Calculated properties

Compound	Symmetry	Case	Method	Remark	Result
zinc(II) oxide	-	Zn vacancy (V_Zn), charge +1, spin 3/2, about C3v symmetry, nucleus: Zn with 4 O at 1.94 to 2.00 Å, 2.0 Å from the atom with the most spin, mean of 6 alike	DD-PBE0 on HSE06 geometries	-	quadrupole coupling eQVzz/h of ⁶⁷Zn 16.8 MHz; net spin on the atom (in its Voronoi cell) 0.006 electrons
indium gallium zinc oxide	#10	Sn-on-Ga substitution complexed with a F interstitial (Sn_Ga–Fᵢ), Ga and Zn ordered in rows, charge +1, spin 1/2, about Cs symmetry, nucleus: Zn with 4 O at 1.96 to 1.99 Å, 3.53 Å from the atom with the most spin, mean of 2 alike	r2SCAN on HSE06 geometries	-	quadrupole coupling eQVzz/h of ⁶⁷Zn 8.33 MHz; net spin on the atom (in its Voronoi cell) 0.008 electrons
monoclinic gallia	-	Zn-on-Ga substitution (Zn_Ga), charge +1, spin 1, on the Ga site with 4 O at a mean 1.84 Å, about Cs symmetry, nucleus: Zn with 4 O at 1.85 to 2.01 Å, part of the defect, 2.01 Å from the atom with the most spin	DD-PBE0 on HSE06 geometries	-	quadrupole coupling eQVzz/h of ⁶⁷Zn -33.1 MHz; net spin on the atom (in its Voronoi cell) 0.005 electrons
diamond cubic Si	Fd-3m	Ge on Si's site next to Zn on Si's site, charge +1, spin 3/2, about C3v symmetry, nucleus: Zn with 3 Si at 2.44 to 2.45 Å and 1 Ge at 2.49 Å, part of the defect and with the most spin	PBEsol on HSE06 geometries	the ground state is unsure; probably depends on the cell's size; sensitive to the k-mesh	quadrupole coupling eQVzz/h of ⁶⁷Zn 5.22 MHz; net spin on the atom (in its Voronoi cell) 0.241 electrons
alpha-Al2O3	R-3c	Zn on Al's site, charge 0, spin 1/2, about C1 symmetry, nucleus: Zn with 6 O at 1.92 to 2.12 Å, part of the defect, 2.08 Å from the atom with the most spin	PBEsol on HSE06 geometries	not a gapped ground state in this method	quadrupole coupling eQVzz/h of ⁶⁷Zn 22.8 MHz; net spin on the atom (in its Voronoi cell) 0.138 electrons
β-trisilicon tetranitride	-	Zn-on-Si substitution (Zn_Si), charge 0, spin 1, about Cs symmetry, nucleus: Zn with 4 N at 1.89 to 1.99 Å, part of the defect, 1.95 Å from the atom with the most spin	DD-PBE0 on HSE06 geometries	the sign means little, as η is near 1	quadrupole coupling eQVzz/h of ⁶⁷Zn 19.2 MHz